Simulation summary

* 2H-WTe2 (P63/mmc), sheet, 2 layers: optB86b-vdW valence band maximum below the vacuum level 4.82 eV
* hexagonal close-packed technetium, (0001)-oriented surface, film 17.6 angstroms in thickness: PBE average distance from each atom to its closest neighbor 2.619 Å, z_max − z_min of the slab's atomic positions 15.27 Å, closest atom–atom distance 2.590 Å
* Al2PAs (P3m1), (11-20) surface, 9.9 Å film: PBE+D3 calculated minimum vertical band gap 1.872 eV
* Pd2Zr4O (Fd-3m), neutral v_O center, supercell size: 28 atoms, reference: pure elements: SevenNet-l3i5 (machine-learned potential) formation energy 6.02 eV